Calculated properties

According to r²SCAN+rVV10, dicarbonyl(methylcyclopentadienyl)(nitrosyl)molybdenum adsorbed on a full inhibitor layer of butanethiol (bound by BuSH → C4H9* + S* + ½ H2; 2.7 per nm²) on bare W(110) surface (1.48 nm² cell) (remark: not checked against measurements) has an adsorption energy for molecular (undissociated) adsorption, negative if favorable of -0.79 eV.
At the rev-vdW-DF2//r²SCAN+rVV10 level, bis(cyclopentadienyl)dihydridomolybdenum adsorbed on a full inhibitor layer of acetylacetone (enol) (bound by Hacac + NH2* → C5H7O2* + NH3; 3.4 per nm²), less one molecule per cell, on NH₂/NH-terminated amorphous Si₃N₄ (4.3 NH₂/nm², 4.3 NH/nm²) (1.16 nm² cell) (remark: not checked against measurements; one patch of a glass that a learned potential made; the slab has a lower form) shows an adsorption energy for molecular (undissociated) adsorption, negative if favorable of -0.67 eV.
According to optB88-vdW//r²SCAN+rVV10, MoCl5 adsorbed on a full inhibitor layer of (dimethylamino)trimethylsilane (bound by SiMe3(NMe2) + H* → SiC3H9* + C2H7N; 2.5 per nm²) on amorphous HfO₂ with 6.7 OH per 100 Å² of surface (1.19 nm² cell) (remark: not checked against measurements; one patch of a glass that a learned potential made) has an adsorption energy for molecular (undissociated) adsorption, negative if favorable of -0.92 eV.
At the ωB97M-V//r²SCAN+rVV10 level, tris(dimethylamino)silane adsorbed on amorphous SiO₂ with 4.1 OH per 100 Å² of surface (1.45 nm² cell) (remark: not checked against measurements; one patch of a glass that a learned potential made; the slab has a lower form) shows an adsorption energy for molecular (undissociated) adsorption, negative if favorable of -1.24 eV.
At the r²SCAN+rVV10 level, (1-ethyl-1,4-cyclohexadiene)(ethylbenzene)ruthenium adsorbed on a full inhibitor layer of butylphosphonic acid (bound by BuPO3H2 → PC4H10O3* + ½ H2; 5.7 per nm²) on bare Ru(0001) (1.57 nm² cell) (remark: not checked against measurements; crowded by its periodic images; the reference layer relaxed to a lower form) shows an adsorption energy for molecular (undissociated) adsorption, negative if favorable of -0.75 eV.
At the rev-vdW-DF2//r²SCAN+rVV10 level, RuO4 adsorbed on a full inhibitor layer of butylamine (bound by BuNH2 → C4H10N* + ½ H2; 5.6 per nm²), less one molecule per cell, on clean TiN(100) (1.78 nm² cell) (remark: not checked against measurements; the adsorbed precursor has a lower state, perhaps behind a barrier) shows an adsorption energy for molecular (undissociated) adsorption, negative if favorable of -2.63 eV.
According to optB88-vdW//r²SCAN+rVV10, (cyclopentadienyl)tris(dimethylamido)hafnium adsorbed on a full inhibitor layer of methanethiol (bound by MeSH → CH3S* + ½ H2; 6.1 per nm²) on bare Cu(111) surface (1.48 nm² cell) (remark: not checked against measurements) has an adsorption energy for molecular (undissociated) adsorption, negative if favorable of -0.93 eV.
According to RPBE//r²SCAN+rVV10, benzotriazole adsorbed on bare Mo(110) (1.12 nm² cell) (remark: not checked against measurements) has an adsorption energy for molecular (undissociated) adsorption, negative if favorable of -1.39 eV.
According to optB88-vdW//r²SCAN+rVV10, tricarbonyl(1,3-cyclohexadiene)ruthenium adsorbed on dimerized Si(100)-(2×1) surface saturated with one H atom per dimer atom (1.18 nm² cell) (remark: not checked against measurements) has an adsorption energy for molecular (undissociated) adsorption, negative if favorable of -0.65 eV.
At the optB88-vdW//r²SCAN+rVV10 level, Mo(CO)6 adsorbed on a full inhibitor layer of methanesulfonic acid (bound by MeSO3H + OH* → CH3SO3* + H2O; 3.6 per nm²), less one molecule per cell, on amorphous Al₂O₃ with 7.2 OH per 100 Å² of surface (1.11 nm² cell) (remark: not checked against measurements; one patch of a glass that a learned potential made; the slab has a lower form) shows an adsorption energy for molecular (undissociated) adsorption, negative if favorable of -0.84 eV.
According to RPBE//r²SCAN+rVV10, MoO2Cl2 adsorbed on bare Ir(111) surface (1.02 nm² cell) (remark: not checked against measurements; the adsorbed molecule has a nearly broken bond) has an adsorption energy for molecular (undissociated) adsorption, negative if favorable of -0.08 eV.
According to r²SCAN+rVV10, MoOF4 adsorbed on AlN(0001), with NH2 on three in four of the top Al atoms and NH3 on the rest (1.00 nm² cell) (remark: not checked against measurements; includes a surface proton's move; the polar slab has an unscreened field) has an adsorption energy for molecular (undissociated) adsorption, negative if favorable of -1.13 eV.
According to ωB97M-V//r²SCAN+rVV10, tetrakis(dimethylamido)hafnium adsorbed on a full inhibitor layer of butanethiol (bound by BuSH + OH* → C4H9S* + H2O; 3.0 per nm²) on hydroxylated monoclinic ZrO₂(1̄11) with 4.5 bridging OH nm⁻² (1.33 nm² cell) (remark: not checked against measurements) has an adsorption energy for molecular (undissociated) adsorption, negative if favorable of -1.17 eV.
According to HSE06-D3(BJ)//r²SCAN+rVV10, MoO2Cl2 adsorbed on a full inhibitor layer of bis(dimethylamino)dimethylsilane (bound by SiMe2(NMe2)2 + 2 H* → SiC4H13N* + C2H7N; 2.0 per nm²) on amorphous WO₃ with an OH density of 4.1 nm⁻², as a model of native W oxide (1.46 nm² cell) (remark: not checked against measurements; one patch of a glass that a learned potential made; other bonds change too) has an adsorption energy for molecular (undissociated) adsorption, negative if favorable of -0.91 eV.
At the optB88-vdW//r²SCAN+rVV10 level, H2 adsorbed on a full inhibitor layer of trimethoxy(propyl)silane (bound by Si(nPr)(OMe)3 + H* → SiC5H13O2* + CH4O; 1.6 per nm²) on amorphous Ta2O5 with 4.7 OH per nm² (1.27 nm² cell) (remark: r2SCAN+rVV10 missed its lab check on layers' densities and losses; one patch of a glass that a learned potential made; the slab has a lower form) shows an adsorption energy for molecular (undissociated) adsorption, negative if favorable of -0.09 eV.
At the RPBE//r²SCAN+rVV10 level, dicarbonyl(methylcyclopentadienyl)(nitrosyl)molybdenum adsorbed on bare TiSi₂ (C54) (001) (1.57 nm² cell) (remark: not checked against measurements; the adsorbed molecule has a nearly broken bond; the slab has a lower form) shows an adsorption energy for molecular (undissociated) adsorption, negative if favorable of -1.58 eV.